Task: estimate the transition-state theory on rev-vdW-DF2//r2SCAN+rVV10 result for MoCl5 adsorbed on a full inhibitor layer of methanesulfonic acid (bound by MeSO3H + OH* → CH3SO3* + H2O; 3.4 per nm²) on amorphous SiO2 with 4.1×10¹⁴ OH/cm² (1.45 nm² surface unit cell, gas-phase pressure of 10 Pa) (remark: not checked against measurements; one patch of a glass that a learned potential made; the slab has a lower form; with estimated vibrations).
Answer: log10 of the equilibrium fractional coverage by the intact molecule, ignoring reactions (400 °C) -9.4

Q: What does PBEsol on r2SCAN+rVV10 geometries give for a free-standing (110) film of 6 cation layers cut from tetragonal (P42/nmc) HfO2 (indexed on a 3.6 × 3.6 × 5.2 Å cell, with 4 H2O taken up on each face per 26 Å² cell) (remark: the same calculation in r2SCAN+rVV10 missed its lab check; the bare film was held to its symmetry)?
A: The energy change from the bare film (per H2O taken up, negative if favorable) is -1.274 eV.

Q: What does r2SCAN-D4//ωB97X-D3(BJ) give for gaseous CoHF2 (name: difluorohydridocobalt) (remark: not checked against measurements)?
A: The vertical ionization energy is 10.74 eV, the adiabatic ionization energy (the cation is rearranged) is 8.62 eV, the vertical electron affinity is 1.85 eV and the adiabatic electron affinity is 2.49 eV.

Q: What does harmonic transition-state theory on optB88-vdW//rev-vdW-DF2 give for AlH(CH3)2(ads) + Ti(CH3)Cl3(ads) → AlH(CH3)2Cl(ads) + Ti(CH3)Cl2(ads) on Al-terminated γ-TiAl(110) (remark: the same calculation in rev-vdW-DF2 missed its lab check on barriers)?
A: The log10 of the forward rate constant in s⁻¹ (200 °C, per site at unit coverages) is 4.0, the log10 of the forward rate constant in s⁻¹ (300 °C, per site at unit coverages) is 5.6 and the log10 of the forward rate constant in s⁻¹ (400 °C, per site at unit coverages) is 6.7.

Q: What does r2SCAN on r2SCAN+rVV10 geometries give for the reaction Mg-O + H2O → Mg-OH + H-O of one molecule with one Mg-O bond in amorphous CaMgSi2O6 (at one 2.01 Å bond picked as typical, with the attacked Mg bonded to 6 O, and the leaving O to 1 Si, 2 Mg and 1 Ca at angles of 100°, 110° and 126° to the bond) (remark: barely checked against measurements; a learned potential made the glass; other bonds change too; probably about 0.2 eV too low, to judge by coupled cluster on molecules; the search is unsure in glasses with a metal; includes the molecule's move from another atom, where it may react more easily; the attacked bond doesn't fully break)?
A: The activation barrier (from the molecule's lowest state beside the bond) is 0.99 eV.

Q: What does optB88-vdW on rev-vdW-DF2 geometries give for an ordered monolayer of the alkyne C14H26 (R-C≡CH → RCC* + ½ H2, R = dodecyl) on bare (0001)-oriented cobalt surface (molecules packed at 3.81 per nm², 1 to a cell) (remark: not checked against measurements; noisy by about 0.05 eV)?
A: The work function of the uncoated surface is 5.23 eV.

Task: estimate the HSE06 on r2SCAN geometries result for β-Ga2O3:H (C2/m) with [H] = 1.6×10²¹ cm⁻³ (2.78% of the O sites) (periodic supercell, dopant charge state q = 0, site next to 3 Ga (1 on tetrahedral sites), undoped r2SCAN cell parameters, site point group m, SOC not included) (remark: this method missed its lab check; another form is close in energy, and other methods may prefer it).
Answer: optical effective mass of the electrons 0.583 m_e and unscreened plasma energy 1.94 eV

Q: What does RPBE give for Ni3 Sn1 in Pmmn (a < b setting) (remark: not checked against measurements)?
A: The electron-phonon coupling constant λ is 0.140, the transport electron-phonon coupling constant λ_tr (along a) is 0.144, the transport electron-phonon coupling constant λ_tr (along b) is 0.141, the transport electron-phonon coupling constant λ_tr (along c) is 0.144 and the logarithmic average phonon energy ω_log is 16.5 meV.